Calculated properties

With RPBE//rev-vdW-DF2, we obtain for the splitting of an adsorbed C2H2 molecule into 2 CH adspecies on W(110) (remark: not checked against measurements) a reaction energy at infinite separation of the adsorbed species of -0.24 eV.

Calculations on the reaction C=C + HF → C(F)-CH of one molecule with one C=C bond in hydrogenated amorphous carbon (a-C:H, 36 at.% H, C96H54 cell) (at one 1.34 Å bond picked as typical, with the attacked C bonded to 3 C, and the double bond's other C to 1 H and 2 C at angles of 118° and 118° to the bond) with PBE0-D3(BJ) on r²SCAN+rVV10 geometries (remark: the same calculation in r2SCAN+rVV10 missed its lab check on reaction energies; the glass is a bond-switching model) yield a ΔEr with respect to the isolated gas molecule and the empty glass host (exothermic if < 0) of 0.10 eV.

With r²SCAN+rVV10, we obtain for the reaction [C4H11O2Si]* + Mo(CO)6 → [C4H11O2Si]Mo(CO)5* + CO at a full inhibitor layer of butyltrihydroxysilane (bound by Si(nBu)(OH)3 + H* → SiC4H11O2* + H2O; 2.8 per nm²) on amorphous SiO2 with 4.1×10¹⁴ OH/cm² (1.45 nm² surface unit cell) (remark: not checked against measurements; one patch of a glass that a learned potential made; the slab has a lower form) a ΔE_rxn (separated reactants → adsorbed products) of 0.33 eV.

With RPBE//r²SCAN+rVV10, we obtain for the reaction P (adatom) + As (top layer) → P (top layer) + As (adatom) (an adatom's exchange into the top layer) on bare GaAs(110) surface (surface cell area 1.35 nm²) (remark: not checked against measurements) a ΔE_rxn of -0.20 eV.

Calculations on the dissociation of adsorbed 1,3-cyclohexadiene into adsorbed cyclo[CH2CHCHCHCHCH] and adsorbed H on Ru(10-11) (chd: 1,3-cyclohexadiene) with r²SCAN+rVV10//rev-vdW-DF2 (remark: not checked against measurements) yield a reaction energy at infinite separation of the adsorbed species of -0.71 eV.

Calculations on Ti(N(CH3)2)Cl2(ad) → TiCl2(ad) + N(CH3)2(ad) on Al3Ti(110) (Al-terminated) with r²SCAN+rVV10//rev-vdW-DF2 (remark: this method puts whole depositions too far uphill) yield a reaction energy at infinite separation of the adsorbed species of 0.06 eV.

With r²SCAN+rVV10//rev-vdW-DF2, we obtain for C2H5* → C2H4* + H* on the Mo/N-terminated β-Mo2N(001) surface (remark: not checked against measurements) a reaction energy at infinite separation of the adsorbed species of -0.29 eV.

Calculations on the reaction O-H* + HfCpCl3 → O-Hf(C5H5)Cl2* + HCl (HfCpCl3 = trichloro(cyclopentadienyl)hafnium) on amorphous Ta2O5 with 4.7×10¹⁴ OH/cm² (1.27 nm² surface unit cell) with optB88-vdW//r²SCAN+rVV10 (remark: not checked against measurements; one patch of a glass that a learned potential made; other bonds change too; the slab has a lower form) yield a ΔE_rxn (separated reactants → adsorbed products) of -1.46 eV, an overall reaction energy, separated reactants to separated products of -0.91 eV and a product desorption energy of 0.54 eV.

With RPBE//rev-vdW-DF2, we obtain for the decomposition SiCl3CH3* → SiCl2CH3* + Cl* over Si-terminated PtSi(011), indexed with b < a < c (remark: not checked against measurements) a reaction energy at infinite separation of the adsorbed species of -1.22 eV.

Calculations on the reaction MeSH → SMe* + H* (by S-H scission, on the surface's metal atoms; MeSH = methanethiol) on clean TiN(100) surface (1.16 nm² surface unit cell) with r²SCAN+rVV10 (remark: not checked against measurements) yield a ΔE_rxn (separated reactants → adsorbed products) of -1.21 eV.

With optB88-vdW//rev-vdW-DF2, we obtain for the reaction CH2CHCH* → CHCHCH* + H* on Si-terminated CoSi2(111) (remark: not checked against measurements) a reaction energy at infinite separation of the adsorbed species of 0.13 eV.

Calculations on the reaction Al(Me-amd)(C2H5)2* → Al(Me-amd)(C2H5)* + C2H5* on Al/Co-terminated CoAl(110) (Me-amd: N,N'-dimethylacetamidinate) with r²SCAN+rVV10//rev-vdW-DF2 (remark: this method puts whole depositions too far uphill; the slab's lower magnetic state isn't used) yield a reaction energy at infinite separation of the adsorbed species of -0.60 eV.

Calculations on the Langmuir–Hinshelwood step TiBr2* + H* → TiBr* + HBr* on the Al-terminated (110) face of γ-TiAl with RPBE//rev-vdW-DF2 (remark: this method puts whole depositions too far uphill; may include the slab's own magnetism) yield a reaction energy at infinite separation of the adsorbed species of 2.21 eV.

Calculations on the ligand transfer F* + BBr3 → Br* + BFBr2, which hands Br to a top Al atom (originally bonded to 5 F) on α-AlF3(01-12) at its fivefold site (1.92 nm² cell) with rev-vdW-DF2//r²SCAN+rVV10 (remark: not checked against measurements; the ligand ends on another atom) yield an overall reaction energy, separated reactants to separated products of -0.26 eV and a desorption energy (E_des) of the gas-phase product of 0.78 eV.

With r²SCAN+rVV10//rev-vdW-DF2, we obtain for the surface dissociation step SiF3* + * → SiF2* + F* on Co/Si-terminated CoSi(100) (remark: not checked against measurements; the slab's lower magnetic state isn't used) a reaction energy at infinite separation of the adsorbed species of 0.57 eV.

With optB88-vdW//rev-vdW-DF2, we obtain for CH3CCHCCH2(ads) → CH3CCHCCH(ads) + H(ads) on Si-terminated NiSi2(111) (remark: not checked against measurements) a reaction energy at infinite separation of the adsorbed species of 0.54 eV.

Calculations on the reaction IrCp(CO)2* + O* → Ir(cyclo[CCHCHCHCH])(CO)2* + OH* on Ir(211) with r²SCAN+rVV10//rev-vdW-DF2 (remark: this method puts whole depositions too far uphill; a pose with a barely broken bond is lower) yield a reaction energy at infinite separation of the adsorbed species of -0.57 eV.

Calculations on the etch step (*Si)GeHF2 → *SiH + GeF2(g) (GeF2 leaving) on Si(111) with one H on each top Si atom (surface unit cell of 1.15 nm²) with r²SCAN+rVV10 (remark: this method missed its lab check on desorption) yield a ΔE_rxn including desorption of the products of 0.80 eV and a desorption energy (E_des) of the gas-phase product of 0.37 eV.

With RPBE//rev-vdW-DF2, we obtain for the reaction CoCp(CO)* → Co(Cp)* + CO* on Co(0001) (remark: this method puts whole depositions too far uphill) a reaction energy at infinite separation of the adsorbed species of 0.03 eV.

Calculations on CH2C(O)CHNCH2O(ads) → CH2NCHC(CH2)O(ads) + O(ads) on the Cu(111) surface with r²SCAN+rVV10//rev-vdW-DF2 (remark: not checked against measurements) yield a reaction energy at infinite separation of the adsorbed species of 0.44 eV.

With rev-vdW-DF2, we obtain for the reaction CH2C* + O* → CHC* + OH* on the Rh(211) surface (remark: not checked against measurements) a reaction energy at infinite separation of the adsorbed species of -0.63 eV.

Calculations on the reaction O-[C3H9Si]* + Hf(NMe2)4 → O-Hf(NMe2)3* + [C3H9Si]NMe2 (Hf(NMe2)4 = tetrakis(dimethylamido)hafnium) at a full inhibitor layer of (dimethylamino)trimethylsilane (bound by SiMe3(NMe2) + H* → SiC3H9* + C2H7N; 2.7 per nm²) on amorphous MoO3 surface bearing 4.1 OH groups per square nanometer, a model of the native oxide on Mo metal (1.46 nm² surface unit cell) with optB88-vdW//r²SCAN+rVV10 (remark: not checked against measurements; its electronic state is in doubt; one patch of a glass that a learned potential made) yield an overall reaction energy, separated reactants to separated products of -0.84 eV.

With HSE06-D3(BJ)//r²SCAN+rVV10, we obtain for the reaction O-[C6H11]* + MoO2Cl2 → O-MoOCl2(O[C6H11])* at a full inhibitor layer of 3-hexyne (bound by hexyne + H* → C6H11*; 2.7 per nm²) on amorphous TiO2 with 4.1×10¹⁴ OH/cm² (1.46 nm² surface unit cell) (remark: not checked against measurements; one patch of a glass that a learned potential made) a ΔE_rxn (separated reactants → adsorbed products) of -0.62 eV.

Calculations on SiBr3N(CH3)2(ads) → SiBr2N(CH3)2(ads) + Br(ads) on Si-terminated TaSi2(10-12) with RPBE//rev-vdW-DF2 (remark: not checked against measurements) yield a reaction energy at infinite separation of the adsorbed species of -1.21 eV.